DFT results

DFT-r2SCAN gives Ga2Ir2MgSc (space group P-3m1, No. 164) an absorption of a small sphere in water (400 to 700 nm) of 15 μm²/μm³ and an absorption of a small sphere in water (700 to 1350 nm) of 4.6 μm²/μm³.
DFT-r2SCAN predicts that AuLaAs (space group P3m1, No. 156) has an absorption of a small sphere in water (400 to 700 nm) of 13 μm²/μm³ and an absorption of a small sphere in water (700 to 1350 nm) of 4.9 μm²/μm³.
DFT-r2SCAN predicts that Zn11YSi (space group C2/m, No. 12) has an absorption of a small sphere in water (400 to 700 nm) of 7.5 μm²/μm³ and an absorption of a small sphere in water (700 to 1350 nm) of 2.8 μm²/μm³.
DFT-r2SCAN gives SnIr3La2 (space group R-3m, No. 166) an absorption of a small sphere in water (400 to 700 nm) of 15 μm²/μm³ and an absorption of a small sphere in water (700 to 1350 nm) of 4.5 μm²/μm³.
DFT-r2SCAN predicts that LaYNiPt (space group Amm2) has an absorption of a small sphere in water (400 to 700 nm) of 18 μm²/μm³ and an absorption of a small sphere in water (700 to 1350 nm) of 6.7 μm²/μm³.
DFT-r2SCAN gives CaNi2Al (space group Pmmn) an absorption of a small sphere in water (400 to 700 nm) of 22 μm²/μm³ and an absorption of a small sphere in water (700 to 1350 nm) of 4.9 μm²/μm³.
DFT-r2SCAN predicts that AuRhTa2 (space group Pmmm, No. 47) has an absorption of a small sphere in water (400 to 700 nm) of 15 μm²/μm³ and an absorption of a small sphere in water (700 to 1350 nm) of 4.8 μm²/μm³.
DFT-r2SCAN predicts that AlAu4Ba2Si3 (space group P-4m2, No. 115) has an absorption of a small sphere in water (400 to 700 nm) of 20 μm²/μm³ and an absorption of a small sphere in water (700 to 1350 nm) of 7.5 μm²/μm³.